Formula; Functional; Hole barrier from SrSe into SrS2 [eV]; Electron barrier from SrS2 into SrSe [eV]
cubic SrSe (100) deposited on tetragonal SrS2 (112), lattice match 2; r2SCAN+rVV10 with HSE06 band edges; -0.539; 0.0254